Ta6Co16Si7 (Fm-3m) was studied in DFT (r2SCAN), where its density equals 10.74 g/cm³, its energy above competing phases equals -30 meV/atom, its cohesive energy equals 5.86 eV/atom and its states at Fermi level equals 0.70 per eV per atom.

Within DFT (r2SCAN), a (3 1 0) slab of NbAu8 (I4/mmm) (remark: perhaps lowered by a distortion) is found to have a surface energy of 0.9 J/m2.

CuCrSnTe4 (Imma) was studied in DFT (r2SCAN), where its largest atomic moment equals 3.16 μB, its magnetisation equals 0.00 T, its size of the spin polarisation at Fermi level equals 0.00 % and its lead of parallel spins over the best other order equals -10 meV per magnetic atom.

tetragonal SrC2 (I4/mmm) was studied in hybrid DFT (HSE06), where its computed least direct gap equals 3.80 eV.

CuFeO3 (Pmma) was studied in r2SCAN+U, where its largest atomic moment equals 3.45 μB, its magnetisation equals 0.00 T, its size of the spin polarisation at Fermi level equals 0.00 % and its lead of parallel spins over the best other order equals -23 meV per magnetic atom.

KFeAlH6 (Imma) was studied in DFT (r2SCAN), where its mass that the first step gives off as H2 equals 2.76 %.

The (10-11) surface of LiMnO4·3H2O (P63mc) (no spin) was studied in r2SCAN+rVV10 (remark: may be polar), where its surface energy equals 0.4 J/m2.

A (0 0 1) slab of Tm2Ni3In5 (Cmc21) (NSP calculation) was studied in DFT (r2SCAN), where its surface energy equals 1.2 J/m2.